Calculated properties

Mg2Be4Se3Te3 (P3m1), on the lattice of Cd2Be4Se3Te3 | hybrid DFT (HSE06) | average distance from each atom to its closest neighbor 2.397 Å | ⟨d⟩ from the Mg site to its 4 NNs 2.631 Å
C10H16N2O3Se4 (C2/c, monoclinic), in the C10H16N2O3S4 lattice | r2SCAN+D3(BJ) | average distance from each atom to its closest neighbor 1.216 Å | Se-site bond distance averaged over the first neighbor shell 1.854 Å
Ta4MoRuC2N4 (Cm), +1.5% biaxial strain in the (001) plane, other dimensions held | DFT (r2SCAN) | average distance from each atom to its closest neighbor 2.054 Å | d_min(Ru–first shell) 2.055 Å | distance from Ru to its farthest first-shell neighbor 2.617 Å
Co2Cu5Ni5 (C2/m, monoclinic), (001) plane strained biaxially by +1.5%, remaining dimensions unchanged | DFT (r2SCAN) | average distance from each atom to its closest neighbor 2.486 Å | d_min(Cu–first shell) 2.490 Å | distance from Cu to its farthest first-shell neighbor 2.599 Å
CrGa3 (I4/mmm), on the lattice of CrAl3 | DFT (r2SCAN) | average distance from each atom to its closest neighbor 2.711 Å | ⟨d⟩ from the Ga site to its 12 NNs 2.751 Å
Ge3Si2C (P3m1, trigonal), +3% shear deformation between [11-20] and [0001] | DFT (r2SCAN) | average distance from each atom to its closest neighbor 2.188 Å | d_min(C–first shell) 2.004 Å | distance from C to its farthest first-shell neighbor 2.219 Å
InB3N2Sb2 (Pmm2), on the lattice of InB3N2As2 | r2SCAN+rVV10 | average distance from each atom to its closest neighbor 1.763 Å | ⟨d⟩ from the Sb site to its 3 NNs 1.862 Å
SrAg2S2 (I41/amd, tetragonal), +1.5% [100] uniaxial strain, lateral dimensions fixed | hybrid DFT (HSE06) | average distance from each atom to its closest neighbor 2.505 Å | d_min(S–first shell) 2.383 Å | distance from S to its farthest first-shell neighbor 2.388 Å
Lu3O (P63/mcm), on the lattice of Sc3O | DFT-PBEsol | average distance from each atom to its closest neighbor 2.261 Å | ⟨d⟩ from the Lu site to its 2 NNs 2.261 Å
Cr7Sn (Pm-3, cubic), in the Cr7Ge lattice | DFT (r2SCAN) | average distance from each atom to its closest neighbor 2.152 Å | ⟨d⟩ from the Sn site to its 12 NNs 2.583 Å
Ca2AsI (P3m1, trigonal), +3.38% shear deformation between [0001] and [1-100] | DFT (r2SCAN) | average distance from each atom to its closest neighbor 2.977 Å | d_min(I–first shell) 3.150 Å | distance from I to its farthest first-shell neighbor 3.300 Å
zinc blende cadmium sulphide (F-43m, cubic), +2.25% shear deformation between [110] and [001] | hybrid DFT (HSE06) | average distance from each atom to its closest neighbor 2.545 Å | d_min(Cd–first shell) 2.545 Å | distance from Cd to its farthest first-shell neighbor 2.553 Å
Co2AgNi5 (P2, monoclinic), (001) plane strained biaxially by +1.5%, remaining dimensions unchanged | DFT (r2SCAN) | average distance from each atom to its closest neighbor 2.476 Å | d_min(Ag–first shell) 2.565 Å | distance from Ag to its farthest first-shell neighbor 2.623 Å
Cd4SeTe3 (P3m1, trigonal), in the Cd4STe3 lattice | DFT (r2SCAN) | average distance from each atom to its closest neighbor 2.746 Å | ⟨d⟩ from the Se site to its 4 NNs 2.691 Å
Cu4AlGa2BS8 (C2), -1.5% biaxial strain in the (001) plane, other dimensions held | hybrid DFT (HSE06) | average distance from each atom to its closest neighbor 2.151 Å | d_min(B–first shell) 1.945 Å | distance from B to its farthest first-shell neighbor 1.949 Å
Ba2BiTaO6 (C2/m), +1.5% uniaxial strain along [001], other dimensions held | hybrid DFT (HSE06) | average distance from each atom to its closest neighbor 2.178 Å | d_min(Ta–first shell) 1.995 Å | distance from Ta to its farthest first-shell neighbor 2.002 Å